Computed values

formula	case	method	remark	¹⁷O quadrupolar coupling constant C_Q [MHz]
amorphous InGaZnO4 (cooled at 270 K/ps)	O atom (bonded to 1 In and 3 Zn at 1.92 to 2.23 Å), defect-free, quenched sample 4	HSE06 on r²SCAN geometries	such values missed their lab check; a learned potential made the glass	-2.21